Task: estimate the r2SCAN+rVV10 result for ZnGa2Po4 [P-42m].
Answer: DOS at EF with SOC 0.02 per eV per atom

Q: What does DFT (r2SCAN) give for YPt2Zn3 [#191]?
A: The DOS at EF with SOC is 0.45 per eV per atom and the cohesive energy with SOC is 3.92 eV/atom.

Task: estimate the r2SCAN+rVV10 result for Ba2InTeSe5 [Cmc21].
Answer: DOS at EF with SOC 0.07 per eV per atom

Task: estimate the DFT (r2SCAN) result for Ca3Au [#63].
Answer: DOS at EF with SOC 0.82 per eV per atom

Task: estimate the DFT (r2SCAN) result for LiTlTeS3 [Cmcm].
Answer: DOS at EF with SOC 0.09 per eV per atom

Task: estimate the DFT (r2SCAN) result for Pt5TlSi [#123].
Answer: DOS at EF with SOC 0.45 per eV per atom

Task: estimate the DFT (r2SCAN) result for Zr3NiPdAuZn3 [P-6].
Answer: DOS at EF with SOC 0.67 per eV per atom

Task: estimate the DFT (r2SCAN) result for Ba2PtAu [#225].
Answer: DOS at EF with SOC 0.49 per eV per atom

Task: estimate the DFT (r2SCAN) result for Ni12Pt3Cu [#123].
Answer: DOS at EF with SOC 1.12 per eV per atom and cohesive energy with SOC 4.68 eV/atom

Task: estimate the DFT (r2SCAN) result for TaV5Pt2 [#115].
Answer: DOS at EF with SOC 0.92 per eV per atom and cohesive energy with SOC 5.61 eV/atom

Q: What does r2SCAN+rVV10 give for K2TlSnBr6 [#14]?
A: The DOS at EF with SOC is 0.17 per eV per atom.

Task: estimate the r2SCAN+rVV10 result for Cu3ScTe4 [#215].
Answer: DOS at EF with SOC 0.74 per eV per atom

Task: estimate the DFT (r2SCAN) result for bct elemental tin [#139].
Answer: DOS at EF with SOC 0.51 per eV per atom

Q: What does DFT (r2SCAN) give for Zr2WAl3 [#166]?
A: The DOS at EF with SOC is 0.69 per eV per atom and the cohesive energy with SOC is 5.35 eV/atom.

Q: What does DFT (r2SCAN) give for MnPt6Sn [#123]?
A: The DOS at EF with SOC is 0.76 per eV per atom.

Task: estimate the DFT (r2SCAN) result for Pd5Pt3 [#119].
Answer: DOS at EF with SOC 1.70 per eV per atom

Task: estimate the DFT (r2SCAN) result for La2RhIr4B4 [Fmmm].
Answer: DOS at EF with SOC 0.29 per eV per atom and cohesive energy with SOC 6.53 eV/atom

Q: What does DFT (r2SCAN) give for Pd2Au3Zn4 [#12]?
A: The DOS at EF with SOC is 0.23 per eV per atom.

Task: estimate the r2SCAN+rVV10 result for CsTlPo2 [#140].
Answer: DOS at EF with SOC 0.09 per eV per atom

Q: What does DFT (r2SCAN) give for Nb2RuTe4 [#12]?
A: The DOS at EF with SOC is 0.39 per eV per atom.

Q: What does DFT (r2SCAN) give for Nb5Pt3 [#65]?
A: The DOS at EF with SOC is 0.69 per eV per atom and the cohesive energy with SOC is 6.40 eV/atom.

Task: estimate the r2SCAN+rVV10 result for KNiUTe3 [Cmcm].
Answer: DOS at EF with SOC 0.36 per eV per atom

Task: estimate the DFT (r2SCAN) result for Zr3Ni8Pt [#160].
Answer: DOS at EF with SOC 0.67 per eV per atom and cohesive energy with SOC 5.37 eV/atom

Task: estimate the DFT (r2SCAN) result for La6Pt13Ga4 [#229].
Answer: DOS at EF with SOC 0.29 per eV per atom